DFT results

| Formula | Space group | Method | Shear modulus [GPa] | Young's modulus [GPa] |
|---|---|---|---|---|
| Pt3Ca2O8 | No. 166 | r2SCAN | 47 | 126 |
| Hf4TaN4 | I4/m | r2SCAN | 158 | 395 |
| La3InO6 | Cmc21 | r2SCAN | 45 | 121 |
| Rh3Cr | No. 221 | r2SCAN | 143 | 359 |
| Ta4Ba3O12 | No. 229 | r2SCAN | 120 | 301 |
| IrGeAs | P21/c | r2SCAN | 113 | 276 |
| PdWTi2 | No. 123 | r2SCAN | 63 | 168 |
| Ti2SnO6 | P-31m | r2SCAN | 119 | 303 |
| AuPt3 | No. 166 | r2SCAN | 48 | 136 |
| SnLa4Te3 | No. 13 | r2SCAN | 29 | 73 |
| Pd4CaP2 | No. 136 | r2SCAN | 39 | 107 |
| Ga2AlTe3 | C2/m | r²SCAN+rVV10 | 14 | 36 |
| In3ZnAsSe4 | No. 1 | r²SCAN+rVV10 | 20 | 51 |
| hafnium trisulfide | No. 11 | r²SCAN+rVV10 | 28 | 70 |
| K2AuBi | Cmcm | r²SCAN+rVV10 | 8 | 22 |
| TaNbO4 | I41 | r2SCAN | 92 | 244 |
| K2ZrTe3 | P21/c | r²SCAN+rVV10 | 7 | 18 |
| SrCuO4 | No. 2 | r²SCAN+U | 25 | 67 |
| Pt2AgSe4 | No. 10 | r²SCAN+rVV10 | 25 | 68 |
| MoHfSi | No. 62 | r2SCAN | 113 | 285 |
| Cu4Y5La | No. 123 | r2SCAN | 31 | 78 |
| BaMn(AsO4)2 | C2/m | r²SCAN+U | 45 | 109 |
| Li5Cu6(P2O7)4 | P-1 | r²SCAN+U | 44 | 112 |
| HoPt7Si2 | I4/mmm | r2SCAN | 73 | 197 |